crystal & space group & case & method & remark & result \\
\hline
Mg2Ir5BeB2 & P4/mbm & r2SCAN structure & hybrid DFT (HSE06) & - & ρ₀λ product along a (constant mean free path approximation) 22.0 ×10⁻¹⁶ Ω m²; (ρ₀λ)_c, constant mean free path 6.94 ×10⁻¹⁶ Ω m²; resistivity × mean free path (constant MFP, based on direction-averaged conductivity) 12.8 ×10⁻¹⁶ Ω m² \\
L12 HfIr3 & - & crystal structure from r2SCAN & DFT-PBEsol & - & ρλ at constant λ 7.93 ×10⁻¹⁶ Ω m² \\
Pd5HgSe & P4/mmm & crystal structure from r2SCAN & r2SCAN with spin–orbit coupling & - & ρ₀λ product along a (constant mean free path approximation) 27.1 ×10⁻¹⁶ Ω m²; (ρ₀λ)_c, constant mean free path 26.8 ×10⁻¹⁶ Ω m²; resistivity × mean free path (constant MFP, based on direction-averaged conductivity) 27.0 ×10⁻¹⁶ Ω m² \\
CaZn5 & P6/mmm & - & LAK & not checked against measurements & ρ₀λ product along a (constant mean free path approximation) 12.6 ×10⁻¹⁶ Ω m²; (ρ₀λ)_c, constant mean free path 11.4 ×10⁻¹⁶ Ω m²; directionally averaged resistivity–mean free path product, constant-λ approximation 12.1 ×10⁻¹⁶ Ω m² \\
ScAuSi & P-6m2 & r2SCAN structure & DFT (r2SCAN) & - & ρ₀λ product along a (constant mean free path approximation) 107 ×10⁻¹⁶ Ω m²; (ρ₀λ)_c, constant mean free path 121 ×10⁻¹⁶ Ω m²; resistivity × mean free path (constant MFP, based on direction-averaged conductivity) 112 ×10⁻¹⁶ Ω m² \\
HfOsSi & P-62m & - & LAK & not checked against measurements; the lattice has imaginary phonons at 295 K in one or more functionals & ρ₀λ product along a (constant mean free path approximation) 34.4 ×10⁻¹⁶ Ω m²; (ρ₀λ)_c, constant mean free path 6.88 ×10⁻¹⁶ Ω m²; directionally averaged resistivity–mean free path product, constant-λ approximation 14.7 ×10⁻¹⁶ Ω m² \\
NiSi2 & Fm-3m & - & LAK & not checked against measurements & ρλ at constant λ 14.3 ×10⁻¹⁶ Ω m² \\
Zr5AgSb3 & P6_3/mcm & crystal structure from r2SCAN & LAK & - & ρ₀λ product along a (constant mean free path approximation) 39.4 ×10⁻¹⁶ Ω m²; (ρ₀λ)_c, constant mean free path 15.5 ×10⁻¹⁶ Ω m²; resistivity × mean free path (constant MFP, based on direction-averaged conductivity) 26.1 ×10⁻¹⁶ Ω m² \\